DFT results

Calculations on an O atom (of a hydroxyl; neighbours Ga at 2.15 Å (which has 3 O), In at 2.30 Å (5 O), In at 2.40 Å (6 O); H at 0.973 Å; 0.97 Å from the defect) at interstitial H (charge -1; as a hydroxyl; nearest metals In at 2.5 Å, Ga at 2.6 Å, Ga at 2.7 Å, In at 2.8 Å and Ga at 2.9 Å) in InGaZnO4 in the amorphous phase with r²SCAN (remark: not checked against measurements; a learned potential made the glass; metals trap two of the electrons, and in HSE06 such forms are almost never as stable as charge +1; without the cell's charged background, about 0.2 eV higher per unit of positive charge; with the core hole its sign may differ) yield an initial-state O 1s binding energy relative to the average for oxygen in the defect-free film of 1.20 eV and a defect-induced initial-state shift in the O 1s binding energy of the same atom of 1.30 eV.